Calculated properties

hydroxylated α-cristobalite SiO2(101) (single silanols, 4.9 OH/nm²), band of the torsion of OH bonded to Si (mixed with the bend of OH bonded to Hf; one mode per cell) at the reacting site after the step O-Hf(C5H5)(OH)2* + H2O → O-Hf(OH)3* + CpH (earlier: HfCp(NMe2)3 binds at O-H and loses NMe2 as HNMe2, then H2O replaces the grafted group's NMe2 with OH, releasing HNMe2 (twice)), in-plane cell area of 1.6 nm² by DFT (PBEsol) (remark: not checked against measurements; the product may have lower forms) → integrated IR absorption intensity per cell, polarised along the surface normal 0.4 km/mol
θ-Al2O3 in C2/m, Mg on Al's site, on the Al site with 6 O neighbours at a mean 1.93 Å, net spin 1 μB at charge 0 and 0 μB at charge -1 by DD-r2SCAN (remark: such values missed their lab check) → vertical emission energy for radiative electron capture at charge state 0 5.26 eV, vertical valence-band-to-defect transition energy, initial charge 0 3.39 eV
Ir in Fm-3m, solute element Al at the (111)-oriented free surface, vicinal (332) face without reconstruction, 12.5 Å terraces separated by close-packed B ledges (triangular microfacets), one Al solute per 8.1 Å of ledge, incorporated in place of an edge Ir atom by DFT (PBEsol) → height relative to the unrelaxed step edge -0.08 Å, signed horizontal distance from the ideal, unrelaxed step edge (downhill positive) -0.14 Å, d_min(Al-Ir) 2.61 Å
monoclinic ZrO2 in P21/c, Au on Zr's site, charge -3 by r2SCAN meta-GGA (remark: such values missed their lab check) → initial-state E_B(defective) − E_B(pristine) for O 1s, averaged over 2 atoms 3.4 Å from the defect center -0.37 eV, O 1s initial-state CLS (binding-energy scale, perfect-crystal reference) of one atom at a distance of 3.5 Å from the defect centre -0.43 eV, O 1s initial-state CLS (binding-energy scale, perfect-crystal reference) of one atom at a distance of 3.9 Å from the defect centre -0.32 eV
unfunctionalized AlN(10-10), ordered monolayer of the carboxylic acid C12H24O3 (R-COOH → RCOO* + H*, R = 11-hydroxyundecyl, H* on a surface anion), 2.59 molecules/nm², 2 per cell by BEEF-vdW on rev-vdW-DF2 geometries (remark: this kind of calculation missed its lab check; such changes were mostly too negative) → coating-induced vacuum level shift without band bending -1.22 eV
reactant complex of the gas-phase protonolysis Co(acac)2 + CH3CH(CH3)OH → Co(CH3CH(CH3)O)(acac) + Hacac, quartet; Hacac: acetylacetone (enol), acac: acetylacetonate by ωB97X-D3(BJ) → H–O distance (bond formed in the reaction) 1.95 Å, H-O MBO (bond formed on reaction) 0.04
antiparallel bilayer of GaSe-type AlS on PtS2 in AbC AccA stacking, anion positions in capital letters, lowest plane first, strained to remove the lattice mismatch by DFT-LDA (remark: not checked against measurements) → interlayer distance between facing atomic planes 2.857 Å, electrostatic potential step Δφ across the slab (vacuum above minus below) 300.4 mV, interlayer shear phonon frequency with the layers treated as rigid 24.0 cm⁻¹, interlayer breathing mode frequency in the rigid-layer approximation 35.2 cm⁻¹
interstitial hydrogen in amorphous indium tungsten zinc oxide (In:W:Zn = 3:1:2), q = -1, H attached to an O that binds Zn at 1.93 Å, 2.04 Å and 2.14 Å, with the second-nearest O 1.56 Å from H by r2SCAN meta-GGA (remark: a learned potential made the glass; this method's wavenumbers just missed their lab check) → harmonic ν(O-H) 2626 cm⁻¹, interatomic distance of the O–H bond 1.020 Å, Bader charge on H 0.62 e
gaseous CoFCl(tmeda)⁻, triplet, in loosely held pieces, anion of: chlorofluoro(tetramethylethylenediamine)cobalt by ωB97X-D3(BJ) → Hirshfeld charge of the cobalt atom -0.05 e, Hirshfeld charge of the fluorine atom -0.40 e, Hirshfeld charge of the chlorine atom -0.43 e, net Hirshfeld spin population at the Co site 1.93, net Hirshfeld spin population at the F site 0.04, net Hirshfeld spin population at the Cl site 0.04
HfZrO4 in Pc, complex of a Ga-on-Hf substitution and a Ta-on-Hf substitution (Ga_Hf–Ta_Hf), ferroelectric orthorhombic phase with alternating (001) planes of Hf and Zr, q = -1, S = 1/2, near-C1 symmetry by DD-PBE0 on HSE06 geometries → integrated spin density summed over all Ga sites 0.00 electrons, integrated spin density summed over all Hf sites 0.01 electrons, integrated spin density summed over all O sites 0.23 electrons, integrated spin density summed over all Ta sites 0.68 electrons, integrated spin density summed over all Zr sites 0.08 electrons
polar o-phase (Pca21) Hf0.5Zr0.5O2(001) capacitor with VO2-terminated SrVO3(001) top and bottom electrodes shorted together, 8 cation planes thick, ordered alloy, cubic perovskite SrVO3 strained to fit the film, abrupt single-domain model, polarization counted from cubic fluorite by RPBE on r2SCAN+rVV10 geometries (remark: not checked against measurements; the electrode is strained by up to 6.8%; an electrode reconstructed; sensitive to spin) → out-of-plane electric field in the film (negative when opposite to the polarization) 2.0 MV/cm
perovskite PbTiO3, (110) film at 0% biaxial strain, space group P1, pseudocubic axes a ≤ b, single domain at 0 K and fixed strain by DFT-LDA (remark: the same calculation in r2SCAN+rVV10 missed its lab check; the cell is polar, so this may be a frozen ferroelectric's response) → smallest principal component of the static permittivity tensor 36.1, middle eigenvalue of ε_static 208, static dielectric constant κ along the highest-permittivity principal axis 540